compound  case  functional  remark  log10 of the Eyring rate per bond in s⁻¹ (80 °C, 1 mol/L of etchant)
the aqueous oxidation of the Si-H bond of SiH(GeH3)(OH)-H (a cluster model of SiGe) by HO2⁻  3 further explicit waters, etchant at 1 mol/L, multistep oxidation  r2SCAN-D4/SMD//B3LYP-D4  this method missed its lab check; the change with temperature is unreliable  7.2
aqueous cleavage of the Zn-O bond of Zn(OH)(H2O)2-OZn(OH)(H2O)2 (a cluster model of an oxide of In, Ga, Zn or Sn, such as IGZO or ITO) by Cl⁻  3 extra explicit H2O, [etchant] = 1 M, incoming ligand coordinates to the metal first  ωB97M-V/C-PCM//B3LYP-D4  this method missed its lab check; the change with temperature is unreliable; the metal has fewer neighbors than in many solids, so may react far more easily than its film; the metal may hold too few waters; ωB97M-V's barriers on metals are below measured ones; forms with a further bridge, which can be much lower, were left out  6.8